First-principles data

Sn₂TiHfO₈ in P3m1, no. 156 / PBE (remark: doubtful: the cell and its end members may not have kept one structure) / energy of mixing from HfTi3O8 and HfSn3O8 in the P3m1 structure: -24.85 meV/atom